[r2SCAN+rVV10] freestanding HfO2 membrane with (001) faces and 6 cation layers, derived from the tetragonal P42/nmc polymorph, indexed with a = 3.6 Å, b = 3.6 Å, c = 5.2 Å, coverage of 1 H2O per 25 Å² on each surface (remark: not checked against measurements; the film left that phase as it relaxed, and what it became depends on the search): distance between cation planes 1 and 2, counting inward from the surface (average of top and bottom faces) = 2.607 Å, distance between cation planes 2 and 3, counting inward from the surface (average of top and bottom faces) = 2.616 Å, distance between cation planes 3 and 4, counting inward from the surface (average of top and bottom faces) = 2.613 Å
[r2SCAN+rVV10] a free-standing (-111) film of 8 cation layers cut from monoclinic (P21/c) Hf0.5Zr0.5O2, Hf and Zr in alternate planes, with 4 H2O taken up on each face per 44 Å² cell (remark: not checked against measurements; some molecules are loosely bound and turn easily; sensitive to the arrangement of H): distance between cation planes 1 and 2, counting from the side with the higher vacuum potential = 3.140 Å, distance between cation planes 2 and 3, counting from the side with the higher vacuum potential = 3.149 Å, distance between cation planes 3 and 4, counting from the side with the higher vacuum potential = 3.149 Å, distance between cation planes 4 and 5, counting from the side with the higher vacuum potential = 3.148 Å, distance between cation planes 5 and 6, counting from the side with the higher vacuum potential = 3.149 Å, distance between cation planes 6 and 7, counting from the side with the higher vacuum potential = 3.149 Å